DFT results

a-InGaZnO4 (cooling rate 270 K/ps), In atom (bonded to 6 O at 2.08 to 2.37 Å), non-defective cell, melt-quench realization 5 by HSE06 on r2SCAN geometries (remark: such values missed their lab check, which had only other elements; a learned potential made the glass; the sign means little, as η is near 1) -> ¹¹⁵In quadrupolar coupling constant C_Q -136 MHz